Computed values

| crystal | space group | theory | ΔEf [eV per atom] |
|---|---|---|---|
| Ni3Si4 | R-3m | r²SCAN | -0.37 |
| Ca2K3SbO6 | C2/m, no. 12 | r2SCAN0 | -2.25 |
| Pd5Li | C2/m, no. 12 | r²SCAN | -0.16 |
| Hf7Ca2O16 | R-3, no. 148 | HSE06 | -3.57 |
| V4CaO6 | C2/c, no. 15 | r2SCAN+U | -2.54 |
| GaTm3C | Pm-3m, no. 221 | r²SCAN | -0.67 |
| HgAg2SiTe2Se2 | C2, no. 5 | r2SCANh | -0.26 |
| Mg2GeO4 | Pnma | r2SCAN+U | -2.63 |
| SnPd6Sb | P4/mmm, no. 123 | r²SCAN | -0.43 |
| Al3Cu3SiSe8 | P-4, no. 81 | HSE06 | -0.75 |
| Ag2SiS3 | Cmc21, no. 36 | HSE06 | -0.47 |
| YPdTl | P-62m | r²SCAN | -0.73 |
| Ti8CN7 | Fm-3m, no. 225 | r²SCAN | -1.84 |
| Co5SiB2 | I4/mcm, no. 140 | r²SCAN | -0.25 |
| MgCa2Li4Si2N6 | C2/m, no. 12 | r2SCANh | -1.15 |
| TiTlRbO3 | Pnma, no. 62 | r2SCAN+rVV10 | -2.35 |
| SrO3 | Aea2, no. 41 | rev-vdW-DF2 | -1.56 |
| InCuLa | P-62m, no. 189 | r2SCAN+rVV10 | -0.46 |
| Ba2PrPt | P4/nmm | r2SCAN+rVV10 | -0.55 |
| Al3Ba3P5 | R-3c, no. 167 | r2SCAN+rVV10 | -1.12 |
| K2Zn3S4 | P2/c | r²SCAN | -1.15 |
| Y2Mn5Co12 | R-3m | r²SCAN | -0.05 |
| Sr2BeO3 | Cmce | r²SCAN | -2.97 |
| YB6 | Pm-3m, no. 221 | r²SCAN | -0.46 |